Formula & System & Method & Remark & Result \\
\hline
oxygen vacancy with incorporated sulfur near the interface between amorphous HfO$_{2}$ and the amorphous InGaZnO$_{4}$ beneath it & in the amorphous InGaZnO$_{4}$, 0.8 Å away from interface 1 & r2SCAN & one site in one model; one charge is only metastable; the glass itself may hold the carrier; the passivant doesn't stay bonded at the defect; includes a wider rearrangement of the stack; the same calculation in HSE06 missed its lab check & transition level above valence band of amorphous InGaZnO4 (+4/+3) 2.06 eV \\
an O vacancy with added N near the interface of amorphous SiO2 on amorphous InGaZnO4 (model 2) & 1.2 Å into the amorphous InGaZnO4 from interface 1 & r2SCAN & one site in one model; the glass itself may hold the carrier; an unsure charge correction; the same calculation in HSE06 missed its lab check & transition level above valence band of amorphous InGaZnO4 (+3/+1) 0.18 eV \\
missing O atom near the interface of amorphous Al$_{2}$O$_{3}$ with amorphous InGaZnO$_{4}$ & in the amorphous InGaZnO$_{4}$, 6.4 Å away from interface 1 & HISS & one site in one model; one charge is only metastable; the glass itself may hold the carrier; the defect moves or rebonds away from this site; a lower structure may be missing; the same calculation in HSE06 missed its lab check & transition level above valence band of amorphous InGaZnO4 (+2/+1) 4.22 eV \\